First-principles data

Formula	Space group	System	Method	Remark	Surface energy [J m-2]
K2MoO2S2 (potassium dithiomolybdate)	C2/c, no. 15	(001) surface, slab thickness = 8.2 Å	r2SCAN	-	0.2
(110) Cu3Ag7 surface	P4mm, no. 99	slab thickness = 8.0 Å	EAM (force field)	-	1.1
(10-10) hexagonal rhodium monoboride surface	-	slab thickness = 5.8 Å	PET-OMAD-S (machine-learned potential)	-	2.7
(10-10) Ti2Si surface	P-62m, no. 189	slab thickness = 17.7 Å	GAM	doubtful: it includes the strain energy of another functional's geometry	2.8
(100) GaIn5As2Sb4 surface	C2, no. 5	slab thickness = 13.4 Å	HISS	doubtful: it includes the strain energy of another functional's geometry	0.5
(10-10) Al3CuY3Si2 surface	P-62m, no. 189	slab thickness = 17.8 Å	HSE06	doubtful: it includes the strain energy of another functional's geometry	1.3
(100) AuZr2Ge2 surface	P4/mbm, no. 127	slab thickness = 10.2 Å	rev-vdW-DF2	doubtful: it includes the strain energy of another functional's geometry	1.7
(100) IrNb8 surface	I4/mmm, no. 139	slab thickness = 19.4 Å	MACE-MPA-0 (machine-learned potential)	-	2.4
TaMoN	Cm	(010) surface, 5.9 Å film	PBEsol	-	3.0
(001) SnNi3 surface	Pmmn, no. 59	slab thickness = 9.0 Å	MACE-MPA-0 (machine-learned potential)	-	1.4
(11-20) ZrHf3N3 surface	R3m, no. 160	slab thickness = 4.8 Å	r2SCAN	-	2.5
(100) tetragonal dichromium boride surface	-	slab thickness = 10.2 Å	PBEsol	-	4.7
MgScAu2Si2	P-6m2	(11-20) surface, 6.3 Å film	r2SCAN	-	1.4
(001) Ag2ClF2 surface	Fddd, no. 70	slab thickness = 9.5 Å	LDA	doubtful: it includes the strain energy of another functional's geometry	0.3
(11-20) Sn2InPd2Au surface	P-3m1, no. 164	slab thickness = 6.8 Å	r2SCAN	-	0.7
VO (vanadium monoxide)	P4/nmm, no. 129	(001) surface, slab thickness = 8.9 Å	LDA+SOC	doubtful: it includes the strain energy of another functional's geometry	0.8